Calculated properties

orthorhombic barium peroxide (Cmce), neutral V_{Ba} (site 1 of 2), 24-atom cell
functional: r2SCAN+D3(BJ)-ATM
cell spin magnetic moment: 2 μB
maximum spin magnetic moment on a single atom: 0.290 μB

Sr3VSi2O8 (P-3m1), neutral V-on-Si antisite, 42-atom cell
functional: GGA-PBEsol
cell spin magnetic moment: 10 μB
maximum spin magnetic moment on a single atom: 2.049 μB

monoclinic BaSr2Mn2Si4O14 (C2), neutral V_{Mn} (10-fold site), 46-atom cell
functional: r2SCAN+rVV10
cell spin magnetic moment: 9 μB
maximum spin magnetic moment on a single atom: 2.611 μB

rhombohedral Ba2PI (R-3m), neutral V_{Ba}, 28-atom cell
functional: PBEsol+D3
cell spin magnetic moment: 2 μB
maximum spin magnetic moment on a single atom: 0.175 μB

Ga3AlSeTe5 (Cm), Bi substituting for Te (site 2 of 5), 1 in 15
functional: r²SCAN
remark: doubtful
cell spin magnetic moment: 0.222 μB
maximum spin magnetic moment on a single atom: 0.032 μB

monoclinic Ba3In2P4 (C2/c), Si_{P} (site 1 of 2), 1 in 16
functional: r²SCAN
cell spin magnetic moment: 1 μB
maximum spin magnetic moment on a single atom: 0.347 μB

monoclinic Mg2Zn2STe3 (Pm), neutral V_{Zn} (site 2 of 2), 32-atom cell
functional: HSE
remark: doubtful
cell spin magnetic moment: 2 μB

orthorhombic InAl7As8 (Pmm2), neutral V_{As} (site 2 of 6), 32-atom cell
functional: LMBJ
remark: doubtful
cell spin magnetic moment: 0.999 μB

rhombohedral Cd4Zn3S4Se3 (R3m), P_{S} (site 3 of 4), 1 in 12
functional: r2SCAN+rVV10
remark: doubtful: the moment doesn't fit the electron count, so bands are partly filled on this k-mesh
cell spin magnetic moment: 0.686 μB
maximum spin magnetic moment on a single atom: 0.193 μB

trigonal BaCu2GeS4 (P3121), neutral H_{i}, 24-atom cell
functional: r²SCAN
cell spin magnetic moment: 1 μB
maximum spin magnetic moment on a single atom: 0.191 μB

rhombohedral RbNa2AcI6 (R3), neutral V_{I} (3-fold site), 30-atom cell
functional: r2SCAN+rVV10
cell spin magnetic moment: 1 μB
maximum spin magnetic moment on a single atom: 0.133 μB

monoclinic CuCdAlTe3 (Cm), Mn_{Cu}, 1 in 6
functional: GGA-PBEsol
remark: doubtful: the moment doesn't fit the electron count, so bands are partly filled on this k-mesh
cell spin magnetic moment: 4.25 μB
maximum spin magnetic moment on a single atom: 3.950 μB

cubic Mn2CoAl (F-43m), Ag_{Mn} (next to 4 Al and 4 Mn), 25% Ag
functional: N12
remark: doubtful: the moment doesn't fit the electron count, so bands are partly filled on this k-mesh
cell spin magnetic moment: 6.852 μB
maximum spin magnetic moment on a single atom: 2.625 μB

monoclinic Cd3HgZn2Se6 (Cm), neutral V_{Cd} (site 2 of 3), 36-atom cell
functional: r²SCAN
remark: doubtful: the moment doesn't fit the electron count, so bands are partly filled on this k-mesh
cell spin magnetic moment: 0.981 μB
maximum spin magnetic moment on a single atom: 0.155 μB

tetragonal KTlTe2 (I4/mcm), Pb_{Tl}, 1 in 8
functional: HSE
remark: doubtful
cell spin magnetic moment: 1 μB

orthorhombic copper germanate, Zn_{Cu}, 1 in 6
functional: r2SCAN+rVV10
remark: not the ground state; doubtful
cell spin magnetic moment: 5 μB